Calculated properties

- wurtzite gallium(III) nitride, potassium replacing gallium (K(Ga)), charge 0, spin 1, about Cs symmetry, nucleus: N with 3 Ga at 1.94 to 1.96 Å and 1 K at 2.35 Å, with the most spin, mean of 2 alike: r2SCAN on HSE06 geometries e²Qq/h (¹⁴N) 3.47 MHz, N↑ − N↓ in the atom's Voronoi cell 0.777 electrons